Simulation summary

| formula | system | theory | In-O Wiberg bond order (bond to the leaving group) | IAO net charge q(In) of the central atom [e] | partial charge on the leaving oxygen from intrinsic atomic orbital analysis [e] |
|---|---|---|---|---|---|
| the intermediate in the aqueous cleavage of the In-O bond of In(OH)2(H2O)-OIn(OH)2(H2O) (a cluster model of In2O3) by H2PO4⁻ | 3 further explicit waters, etchant at 1 mol/L, a path on which the metal first binds the new group; at this point: with the bond whole and a new group other than water on the metal | ωB97M-V/SMD//B3LYP-D4 | 0.36 | 1.56 | -0.91 |
| the second transition state in the aqueous cleavage of the In-O bond of InCl2(H2O)-OIn(OH)2(H2O) (a cluster model of In2O3) by HF | 3 further explicit waters, etchant at 1 mol/L, a path on which the metal first binds the new group; at this point: In-O breaks | ωB97M-V/SMD//B3LYP-D4 | 0.06 | 1.35 | -0.90 |